First-principles data

crystal & symmetry & system & method & remark & result \\
\hline
rhombohedral Li$_4$BiSe$_2$I$_3$ & R$\bar{3}$m & - & r2SCAN+D4 & - & volume 25.4 Å³/atom \\
Cs2BiSbSe4 & P21 & - & r2SCAN+rVV10 & the crystal is unstable & energy to give off solid Se 0.52 eV per atom \\
monoclinic KNbSe$_3$ & P2$_1$ & - & DFT-r2SCAN & - & calculated band gap 0.00 eV \\
monoclinic Sr$_2$BC$_2$N$_2$(CN) & Cm & - & DFT-HSE06 & - & calculated band gap 1.25 eV \\
tetragonal PbCuSeF & P4/nmm & - & DD-r2SCANH with spin-orbit coupling & - & calculated band gap 1.42 eV \\
tetragonal BaMnZnP$_2$ & P4$_2$/mmc & - & r2SCAN linear response, mean field & - & mean-field Néel temperature by linear response 776 K \\
monoclinic Ca$_3$Lu$_2$P$_4$ & C2/m & - & r2SCAN+rVV10 & - & magnetic moment 0.00 μB/atom \\
monoclinic Ta$_2$O$_3$Cl$_4$ & C2/m & - & r2SCAN+rVV10 & - & formation energy -2.32 eV/atom \\
tetragonal CaLaBi & I4/mmm & element: F & DFT-r2SCAN & - & mean binding energy of F in the voids 5.98 eV per atom; swelling on filling with F 6.4 %; energy above rivals once filled with F 89 meV per atom; mean binding energy of the F that fills it 5.98 eV; size of the change of volume for each F atom added 6.5 Å³ \\
cubic Sm$_3$BiN & Pm$\bar{3}$m & - & DFT-PBEsol & - & energy to lift an f electron into the empty bands, in the Hubbard-I limit 5.4 eV \\
rhombohedral Sr$_2$NF & R$\bar{3}$m & - & DFT-r2SCAN & - & density 4.59 g/cm³; cohesive energy 4.39 eV/atom \\
NdRu2P2 & I4/mmm & - & DFT-r2SCAN & - & density 8.06 g/cm³; energy above competing phases -51 meV/atom; states at Fermi level 0.38 per eV per atom \\
anti-Ruddlesden-Popper Ca$_4$Sb$_2$O & - & - & AFQMC on cohesion (with the RPA's size correction) & - & cohesive energy by AFQMC 4.03 eV per atom; share of the cohesive energy that comes from correlation 37 % \\
orthorhombic LiMnFeO$_3$ & C222$_1$ & - & r2SCAN+U & - & calculated least direct gap 2.12 eV \\
CuZr6N3 & P-31m & - & rev-vdW-DF2 & - & volume 16.1 Å³/atom \\
Na2CrCl4 & C2/m & - & r2SCAN+rVV10 & - & density 2.42 g/cm³; energy above competing phases 7 meV/atom; cohesive energy 3.45 eV/atom \\